Computed values

compound	system	functional	remark	thermodynamic charge-state transition energy (0/-1) measured from the valence band top of amorphous SiO₂ [eV]	(0/-1) charge transition level below the CBM of amorphous SiO₂ [eV]
an O vacancy near the interface of nitrided SiO2 on the polar faces of 4H-SiC	3.9 Å into the amorphous SiO2 from interface 1, the Si face, (0001), of 4H-SiC against nitrided SiO2, at a site bonded to 2 Si	hybrid DFT (HSE06)	one site in one model; one charge is only metastable; this method missed its lab check	5.95	1.52